PET-MAD-S 1.6 (machine-learned potential) run on ordered Ta0.5Nb1.5Ni (Amm2), -1.6% (100) biaxial strain finished: volume = 15.4 Å³/atom
N12 run on K3BrI2 (P-3m1) finished: volume = 42.1 Å³/atom
DFT (PBEsol) run on CoLaH6 (R-3m), -1% (0001) biaxial strain finished: volume = 7.9 Å³/atom
DFT-LDA run on PdNa2C2 (P-3m1), uniaxially strained by -2.4% along [0001] finished: volume = 16.8 Å³/atom
DFT-LDA run on ordered Sn0.1Ge0.3Si0.6 (R3m), +2.4% (0001) biaxial strain finished: volume = 22.7 Å³/atom
r2SCAN meta-GGA run on ordered SnSe0.6Te0.4 (Immm) finished: volume = 29.3 Å³/atom
DFT (PBEsol) run on FrMnBr3 (P63/mmc) (remark: not the ground state) finished: volume = 32.3 Å³/atom
DFT (PBEsol) run on Al2AsBi (C222) finished: volume = 27.0 Å³/atom
DFT (PBEsol) run on ordered PdGe0.4Si0.6 (P4/mmm) finished: volume = 14.6 Å³/atom
r²SCAN+rVV10 run on BeZn7S5Se3 (P3m1) finished: volume = 19.8 Å³/atom
PET-OMat-S (machine-learned potential) run on Ir3MoTi4 (I4/mmm) finished: volume = 15.1 Å³/atom
r2SCAN meta-GGA run on BaSr3Au4Sb4 (C2/m) finished: volume = 29.0 Å³/atom